compound & symmetry & theory & remark & formation energy per atom [eV/atom] & experiment \\
\hline
SiO2 & I-4 & PBE & - & -2.77 & SiO2 (α): formation enthalpy = -910.7 kJ/mol (single crystal, 298.15 K, calorimetry) \\
Ta₂LiRbO₆ & P4/mmm & SevenNet-0 (machine-learned potential) & - & -2.59 & - \\
CuScOTe & Pmm2 & PBEsol & - & -1.42 & - \\
Pt₆NiSi & P4/mmm & PBE & doubtful: it includes the strain energy of another functional's geometry & -0.16 & - \\
Sn₃Fe₆Pr₂ & Amm2 & PBE & - & -0.11 & - \\
In₂CuAg₅ & Pmm2 & r²SCAN & doubtful: it includes the strain energy of another functional's geometry & -0.01 & - \\
Hf2SiC3 & Cm & PBE & doubtful: it includes the strain energy of another functional's geometry & 0.30 & - \\
SnNiAuIn & P3m1 & r²SCAN & doubtful: it includes the strain energy of another functional's geometry & -0.22 & - \\